formula; space group; method; computed lowest direct bandgap [eV]
ordered Rb0.8K0.2F; I4/m; DFT-LDA; 5.314